Q: What does DFT-r2SCAN give for Nb<sub>3</sub>Sb<sub>2</sub>S<sub>6</sub> (P6<sub>3</sub>/mcm)?
A: The unscreened Drude plasma energy is 2.42 eV, the minimum principal-axis bare plasma energy ħω_p,min is 2.11 eV, the lowest plasmon frequency is 20.10 eV, the solar absorptance α<sub>s</sub> (opaque) is 61 %, the T<sub>vis</sub> of a 10 nm film is 37 % and the width of the photon-energy range with hyperbolic dispersion is 0.00 eV.